hexagonal nickel antimonide by r2SCAN + spin-orbit coupling + Boltzmann transport (remark: the same calculation in r2SCAN missed its lab check) → ρ_a(673 K), phonon-limited 19.4 μΩ·cm, electrical resistivity due to phonon scattering at 673 K, current along c 24.9 μΩ·cm, directionally averaged electron-phonon resistivity at 673 K 20.9 μΩ·cm
LuPd2Si2 [I4/mmm, #139] by r2SCAN + spin-orbit coupling + Boltzmann transport (remark: the same calculation in r2SCAN missed its lab check) → ρ_a(673 K), phonon-limited 54.3 μΩ·cm, electrical resistivity due to phonon scattering at 673 K, current along c 23.5 μΩ·cm, directionally averaged electron-phonon resistivity at 673 K 37.8 μΩ·cm
Re2C [P63/mmc, #194] by r2SCAN + Boltzmann transport (remark: this method missed its lab check) → ρ_a(673 K), phonon-limited 29.2 μΩ·cm, electrical resistivity due to phonon scattering at 673 K, current along c 12.1 μΩ·cm, directionally averaged electron-phonon resistivity at 673 K 19.8 μΩ·cm
SrPt3Al2 [P6/mmm] by PBEsol + Boltzmann transport (remark: the same calculation in r2SCAN missed its lab check; the lattice has imaginary phonons at 295 K in one or more functionals) → ρ_a(673 K), phonon-limited 61.2 μΩ·cm, electrical resistivity due to phonon scattering at 673 K, current along c 11.7 μΩ·cm, directionally averaged electron-phonon resistivity at 673 K 25.4 μΩ·cm
Ti3AlC2 (titanium aluminum carbide 312) [P63/mmc, #194] by r2SCAN + Boltzmann transport (remark: this method missed its lab check) → ρ_a(673 K), phonon-limited 32.3 μΩ·cm, electrical resistivity due to phonon scattering at 673 K, current along c 154 μΩ·cm, directionally averaged electron-phonon resistivity at 673 K 43.8 μΩ·cm
L10 PtZn [P4/mmm] by RPBE + Boltzmann transport (remark: the same calculation in r2SCAN missed its lab check) → ρ_a(673 K), phonon-limited 9.77 μΩ·cm, electrical resistivity due to phonon scattering at 673 K, current along c 6.22 μΩ·cm, directionally averaged electron-phonon resistivity at 673 K 8.21 μΩ·cm
PtPb [P63/mmc] by r2SCAN + spin-orbit coupling + Boltzmann transport (remark: the same calculation in r2SCAN missed its lab check) → ρ_a(673 K), phonon-limited 36.8 μΩ·cm, electrical resistivity due to phonon scattering at 673 K, current along c 79.4 μΩ·cm, directionally averaged electron-phonon resistivity at 673 K 44.8 μΩ·cm
Ni2In3 [P-3m1, #164] by r2SCAN + spin-orbit coupling + Boltzmann transport (remark: the same calculation in r2SCAN missed its lab check) → ρ_a(673 K), phonon-limited 15.1 μΩ·cm, electrical resistivity due to phonon scattering at 673 K, current along c 22.5 μΩ·cm, directionally averaged electron-phonon resistivity at 673 K 17.0 μΩ·cm
CaNi2Ge2 [I4/mmm, #139] by r2SCAN + Boltzmann transport (remark: this method missed its lab check) → ρ_a(673 K), phonon-limited 44.7 μΩ·cm, electrical resistivity due to phonon scattering at 673 K, current along c 38.4 μΩ·cm, directionally averaged electron-phonon resistivity at 673 K 42.4 μΩ·cm
NbAu2 [P6/mmm, #191] by r2SCAN + Boltzmann transport (remark: this method missed its lab check; the phonons aren't converged; the lattice has imaginary phonons at 295 K in one or more functionals) → ρ_a(673 K), phonon-limited 63.7 μΩ·cm, electrical resistivity due to phonon scattering at 673 K, current along c 39.1 μΩ·cm, directionally averaged electron-phonon resistivity at 673 K 52.7 μΩ·cm